Compound & Space group & Method & Remark & Result \\
\hline
ScAs3Te6 & R3m, no. 160 & PET-OMAD-S+D3(BJ) (machine-learned potential) & - & Voigt–Reuss–Hill shear modulus 27.62 GPa; aggregate Young's modulus Y (VRH) 70.14 GPa; single-crystal elastic constant C11 84.92 GPa; single-crystal elastic constant C12 27.48 GPa; single-crystal elastic constant C13 38.80 GPa; single-crystal elastic constant C33 77.07 GPa \\
Sr2WCO6 & P-1, no. 2 & HISS & doubtful & me* 0.42 m_e \\